DFT results

- Ag3 Br4 Li1 (space group I-42m, no. 121): r2SCAN+rVV10 mean Bader basin volume V_Bader of Li 3.8 Å^3, mean Bader basin volume V_Bader of Ag 24.8 Å^3, mean Bader basin volume V_Bader of Br 36.8 Å^3
- Cu1 In1 Te3 Ti1 (space group P21/m, no. 11): r2SCAN+rVV10 mean Bader basin volume V_Bader of Cu 14.5 Å^3, mean Bader basin volume V_Bader of In 26.8 Å^3, mean Bader basin volume V_Bader of Ti 11.2 Å^3, mean Bader basin volume V_Bader of Te 34.8 Å^3
- Ni1 Sc2 Sn1 (space group P21/m, no. 11): r²SCAN mean Bader basin volume V_Bader of Sc 12.3 Å^3, mean Bader basin volume V_Bader of Ni 22.6 Å^3, mean Bader basin volume V_Bader of Sn 31.1 Å^3
- Ca2 K3 Np1 Se6 (space group C2/m, no. 12): r2SCAN+rVV10 mean Bader basin volume V_Bader of K 21.5 Å^3, mean Bader basin volume V_Bader of Ca 14.0 Å^3, mean Bader basin volume V_Bader of Np 19.6 Å^3, mean Bader basin volume V_Bader of Se 39.4 Å^3
- NaTiSbO5 (space group C2/c): r²SCAN mean Bader basin volume V_Bader of Na 8.9 Å^3, mean Bader basin volume V_Bader of Ti 8.3 Å^3, mean Bader basin volume V_Bader of Sb 8.7 Å^3, mean Bader basin volume V_Bader of O 15.8 Å^3
- Pb3 Yb5 (space group P63/mcm, no. 193): r²SCAN mean Bader basin volume V_Bader of Yb 21.0 Å^3, mean Bader basin volume V_Bader of Pb 48.3 Å^3
- Ag2 Cl6 Cu1 Na1 (space group P1, no. 1): r2SCAN+U mean Bader basin volume V_Bader of Na 9.4 Å^3, mean Bader basin volume V_Bader of Ag 18.3 Å^3, mean Bader basin volume V_Bader of Cu 11.4 Å^3, mean Bader basin volume V_Bader of Cl 28.7 Å^3
- Ca2 Ir1 Sn8 (space group P4/mmm, no. 123): r²SCAN mean Bader basin volume V_Bader of Ca 14.3 Å^3, mean Bader basin volume V_Bader of Ir 24.2 Å^3, mean Bader basin volume V_Bader of Sn 28.0 Å^3
- AgCuSe3 (space group C2/c): r²SCAN mean Bader basin volume V_Bader of Ag 20.9 Å^3, mean Bader basin volume V_Bader of Cu 14.4 Å^3, mean Bader basin volume V_Bader of Se 26.0 Å^3
- Ag2 Ce1 Cl8 Pb1 (space group P2/m, no. 10): r2SCAN+rVV10 mean Bader basin volume V_Bader of Ag 19.4 Å^3, mean Bader basin volume V_Bader of Pb 24.1 Å^3, mean Bader basin volume V_Bader of Ce 18.0 Å^3, mean Bader basin volume V_Bader of Cl 30.6 Å^3
- Ga1 Mg1 Mn1 (space group P21/m, no. 11): r²SCAN mean Bader basin volume V_Bader of Mg 6.9 Å^3, mean Bader basin volume V_Bader of Mn 15.6 Å^3, mean Bader basin volume V_Bader of Ga 29.0 Å^3
- C18H14N2 (space group Pc, no. 7): r2SCAN+rVV10 mean Bader basin volume V_Bader of C 10.7 Å^3, mean Bader basin volume V_Bader of H 6.5 Å^3, mean Bader basin volume V_Bader of N 14.8 Å^3
- C7H6BNO3 (space group P21/c, no. 14): r2SCAN+rVV10 mean Bader basin volume V_Bader of C 10.6 Å^3, mean Bader basin volume V_Bader of H 4.7 Å^3, mean Bader basin volume V_Bader of B 2.1 Å^3, mean Bader basin volume V_Bader of O 16.8 Å^3, mean Bader basin volume V_Bader of N 12.3 Å^3
- Cl1 I4 Rb5 (space group Immm, no. 71): r2SCAN+rVV10 mean Bader basin volume V_Bader of Rb 30.5 Å^3, mean Bader basin volume V_Bader of I 63.0 Å^3, mean Bader basin volume V_Bader of Cl 44.5 Å^3
- Ba2 Cu1 Sb2 (space group C2/m, no. 12): r2SCAN+rVV10 mean Bader basin volume V_Bader of Ba 29.5 Å^3, mean Bader basin volume V_Bader of Cu 21.0 Å^3, mean Bader basin volume V_Bader of Sb 42.1 Å^3
- Ca3 Pd2 Sr1 (space group C2/m, no. 12): r2SCAN+rVV10 mean Bader basin volume V_Bader of Sr 25.1 Å^3, mean Bader basin volume V_Bader of Ca 28.6 Å^3, mean Bader basin volume V_Bader of Pd 39.5 Å^3
- Cs1 Cu2 Rb1 Se2 (space group P21/m, no. 11): r2SCAN+rVV10 mean Bader basin volume V_Bader of Cs 41.5 Å^3, mean Bader basin volume V_Bader of Rb 30.6 Å^3, mean Bader basin volume V_Bader of Cu 20.3 Å^3, mean Bader basin volume V_Bader of Se 42.5 Å^3
- alpha-argentic fluoride: r²SCAN mean Bader basin volume V_Bader of Ag 15.4 Å^3, mean Bader basin volume V_Bader of F 13.2 Å^3
- Nb4 Si3 Ta1 (space group I4/mcm, no. 140): r²SCAN mean Bader basin volume V_Bader of Ta 15.2 Å^3, mean Bader basin volume V_Bader of Nb 15.0 Å^3, mean Bader basin volume V_Bader of Si 17.6 Å^3
- Al1 P1 Pt5 (space group P4/mmm, no. 123): r²SCAN mean Bader basin volume V_Bader of Pt 17.7 Å^3, mean Bader basin volume V_Bader of Al 5.2 Å^3, mean Bader basin volume V_Bader of P 10.9 Å^3
- Al2 Ba1 Ir1 Mg1 (space group P4/mmm, no. 123): r²SCAN mean Bader basin volume V_Bader of Ba 29.4 Å^3, mean Bader basin volume V_Bader of Mg 8.8 Å^3, mean Bader basin volume V_Bader of Ir 52.2 Å^3, mean Bader basin volume V_Bader of Al 14.2 Å^3
- calcium metastannate (space group Pnma, no. 62): r²SCAN mean Bader basin volume V_Bader of Ca 11.5 Å^3, mean Bader basin volume V_Bader of Sn 9.7 Å^3, mean Bader basin volume V_Bader of O 13.5 Å^3
- O3 Sb1 Sm3 (space group C2/m, no. 12): r²SCAN mean Bader basin volume V_Bader of Sm 17.5 Å^3, mean Bader basin volume V_Bader of Sb 41.1 Å^3, mean Bader basin volume V_Bader of O 15.4 Å^3
- La1 Pd2 Pt3 (space group P6/mmm, no. 191): r²SCAN mean Bader basin volume V_Bader of La 20.3 Å^3, mean Bader basin volume V_Bader of Pd 16.1 Å^3, mean Bader basin volume V_Bader of Pt 19.5 Å^3
- CaMgSi (space group P4/nmm): r²SCAN mean Bader basin volume V_Bader of Ca 15.8 Å^3, mean Bader basin volume V_Bader of Mg 6.9 Å^3, mean Bader basin volume V_Bader of Si 47.2 Å^3
- V2AlC (space group R3m): r²SCAN mean Bader basin volume V_Bader of V 10.3 Å^3, mean Bader basin volume V_Bader of Al 16.5 Å^3, mean Bader basin volume V_Bader of C 10.3 Å^3
- Al1 Dy2 Ni2 (space group Immm, no. 71): r²SCAN mean Bader basin volume V_Bader of Dy 17.4 Å^3, mean Bader basin volume V_Bader of Ni 20.6 Å^3, mean Bader basin volume V_Bader of Al 15.8 Å^3
- Pa2AsON (space group P3m1): r²SCAN mean Bader basin volume V_Bader of Pa 18.9 Å^3, mean Bader basin volume V_Bader of As 26.7 Å^3, mean Bader basin volume V_Bader of O 11.3 Å^3, mean Bader basin volume V_Bader of N 13.4 Å^3
- K2 Na1 O12 Pu3 (space group R-3m, no. 166): r2SCAN+U mean Bader basin volume V_Bader of K 21.5 Å^3, mean Bader basin volume V_Bader of Na 9.8 Å^3, mean Bader basin volume V_Bader of Pu 13.2 Å^3, mean Bader basin volume V_Bader of O 16.4 Å^3
- MnIr5 (space group Cm): r²SCAN mean Bader basin volume V_Bader of Mn 9.4 Å^3, mean Bader basin volume V_Bader of Ir 15.0 Å^3
- C10H12O3N2 (space group P1, no. 1): r2SCAN+rVV10 mean Bader basin volume V_Bader of C 10.4 Å^3, mean Bader basin volume V_Bader of H 6.0 Å^3, mean Bader basin volume V_Bader of O 16.5 Å^3, mean Bader basin volume V_Bader of N 15.9 Å^3
- Ag1 Ba2 Ga1 Rh1 (space group P4/nmm, no. 129): r²SCAN mean Bader basin volume V_Bader of Ba 33.3 Å^3, mean Bader basin volume V_Bader of Rh 22.4 Å^3, mean Bader basin volume V_Bader of Ag 45.0 Å^3, mean Bader basin volume V_Bader of Ga 28.2 Å^3